DFT results

| compound | space group | functional | bulk modulus B0 [GPa] |
|---|---|---|---|
| InNaO | P4/mmm | MACE-MPA-0 (machine-learned potential) | 61 |